DFT results

Compound, Space group, Theory, Compression modulus [GPa]
CaAgCuSi2, I-4m2, PET-OMat-S (machine-learned potential), 83